DFT results

Compound	Space group	Theory	Total magnetic moment per atom [μB per atom]
titanium molybdenum tantalum oxide TiMo₂TaO₈	P6̄m2, No. 187	HSE06	0.1